| Compound | Space group | Method | Result |
|---|---|---|---|
| LiPN2 | I-42d, tetragonal | r2SCANh | calculated VBM–CBM gap 5.10 eV |
| AsSe2 | C2, monoclinic | r2SCAN with independent particles and HSE06's gap, at long wavelengths | long-wavelength birefringence in the independent-particle approximation 0.569; independent-particle refractive index in the long-wavelength limit 3.17 |